compound & space group & theory & remark & result \\
\hline
Y5MgCu4 & No. 123 & r²SCAN & - & Re ε_r at 633 nm wavelength -4.2; optical dielectric constant (imaginary part, 633 nm) 9.7 \\
IrSn2 & No. 64 & r²SCAN & - & intraband plasma frequency 4.02 eV; root-mean-square Fermi velocity 6.64 ×10⁵ m/s; product of resistivity and mean free path 22.3 ×10⁻¹⁶ Ω m²; minimum plasma energy ħω_p 2.07 eV; maximum plasma energy ħω_p 4.73 eV; ρλ product along the best axis 16.8 ×10⁻¹⁶ Ω m² \\
FeNi15Sb4 & No. 123 & r²SCAN & - & Fermi-level density of states g(E_F) in the presence of SOC 0.88 per eV per atom \\
TlAg2TcCl8 & No. 2 & HSE06 & - & computed band gap 0.7 eV \\
ScHf4NbSi4 & No. 83 & r²SCAN & - & K 147 GPa \\
Na2PtTe2 & No. 36 & r2SCAN+rVV10 shifted to the HSE06 gap & - & computed absorption onset energy minus bandgap 0.64 eV; direct absorption onset at α = 10 μm⁻¹ 2.25 eV; α_direct at λ = 589 nm 2.9 per μm; theoretical maximum power conversion efficiency of a 0.5 μm thick solar cell from direct absorption 13.3 % \\
Ag3BrCl4 & No. 9 & r2SCAN+rVV10 & - & E_hull 31 meV/atom; cohesive energy 2.58 eV/atom; density ρ 4.65 g/cm^3 \\
Ba12Pt2Ag5 & No. 12 & r²SCAN & - & Fermi-level density of states g(E_F) in the presence of SOC 0.68 per eV per atom \\
BaIr2Si9 & No. 15 & r²SCAN & - & E_hull 0.0 meV/atom; cohesive energy 5.28 eV/atom; density ρ 6.17 g/cm^3; SOC-corrected formation energy -0.420 eV/atom \\
AgTe2F9 & No. 2 & HSE06 & - & computed band gap 5.5 eV \\
NpIr5P2 & No. 71 & r²SCAN & - & ρλ along the worst axis 53.4 ×10⁻¹⁶ Ω m² \\
Ni3RhAs8 & P2/m & r²SCAN & - & reflectivity at 450 nm 56 %; reflectivity at 550 nm 54 %; reflectivity at 633 nm 52 %; reflectivity at 650 nm 52 % \\
ZnSc6S4 & Cmcm & r²SCAN & - & modulus of rigidity 53.0 GPa; Young modulus 134 GPa; Poisson's ratio ν 0.26; density ρ 3.71 g/cm^3; K 93.7 GPa; universal anisotropy factor A_U 0.46 \\
RbK2TiBr6 & No. 1 & r2SCAN+U+rVV10 & - & E_f -1.7 eV/atom \\
MgH2P2O6·4H2O & P-1 & r2SCAN+rVV10 & - & effective mass of holes at 8° to the b-axis 1.6 m₀; effective hole mass along a direction tilted 16° from the normal to the b–c plane 4.5 m₀ \\
YFe3Al9 & C2/m & r²SCAN & metallic, and in good metals electrons carry most of the heat & B/G ratio 1.32; longitudinal speed of sound 7.28 km/s; shear wave velocity 4.47 km/s; average speed of sound 4.93 km/s; Θ_D 595 K; minimum lattice thermal conductivity 1.5 W/m-K \\